DFT results

Within LDA, zinc tin nitride in No. 6 (remark: doubtful: it includes the strain energy of another functional's geometry) is found to have an energy relative to the Pna21 order of 98.50 meV/atom.